Q: What does r2SCAN on r2SCAN+rVV10 geometries give for a surface Hf atom (bonded to 6 O and H, and to C of the adsorbate; 1.8 Å below the adsorbate-free surface's top heavy atom) beside intact adsorbed BMe3 on hydroxylated m-HfO2(-111) slab with 2.3 singly coordinated and 2.3 bridge-bonded OH groups per nm² of surface (θ = 0.76 nm⁻²)?
A: The Hf Bader charge (ground state) is 2.64 e and the final-state partial charge on Hf from Bader analysis, including the charge of the core hole is 2.77 e.

Task: estimate the r²SCAN result for a Hf atom (bonded to 1 N at 2.04 Å and 5 O at 2.06 to 2.39 Å; bonded to the added N; 2.8 Å into the amorphous HfO2 from the electrode's outer plane) at N on O's site (1.6 Å into the amorphous HfO2 from the electrode's outer plane) in a stack of amorphous HfO2 between Ti3AlC(001) electrodes (remark: one small model of the interface; the stack's own moments are left out).
Answer: Hf Bader charge (ground state) 2.62 e and number of electrons gained by the core-ionized atom in bands within ~1 eV of EF 0.36